(001)-oriented SrTiO3/BaTiO3 perovskite superlattice, 1 and 3 cation planes in turn, stress-free, space group Cm, pseudocubic axes a ≤ b
functional: r2SCAN+rVV10
remark: this method missed its lab check; the cell is polar, so this may be a frozen ferroelectric's response; omits the quantum motion that keeps real SrTiO3 non-polar
soft-mode frequency ωs in the a direction: 153 cm^-1
soft-mode frequency along the b axis: 153 cm^-1
soft-mode frequency along the c axis: 161 cm^-1
a-axis soft-mode contribution normalized to the a-axis ionic dielectric constant: 0.26
soft-mode fraction of the ionic dielectric constant along b: 0.26
proportion of the ionic dielectric response along c arising from the soft phonon: 0.15

perovskite (SrTiO3)_8 cell with Al occupying 1 and Ta occupying 1 of the Ti positions, lowest arrangement found, stress-free, space group Pm, pseudocubic axes a ≤ b ≤ c
functional: DFT (LDA)
remark: the same calculation in r2SCAN+rVV10 missed its lab check; the cell is polar, so this may be a frozen ferroelectric's response; omits the quantum motion that keeps real SrTiO3 non-polar
soft-mode frequency ωs in the a direction: 84 cm^-1
soft-mode frequency along the b axis: 84 cm^-1
soft-mode frequency along the c axis: 100 cm^-1
a-axis soft-mode contribution normalized to the a-axis ionic dielectric constant: 0.25
soft-mode fraction of the ionic dielectric constant along b: 0.46
proportion of the ionic dielectric response along c arising from the soft phonon: 0.70